Calculations on TlBaPbBiAsF5 [R3m] with rev-vdW-DF2 yield a heat of formation of -2.2 eV per atom.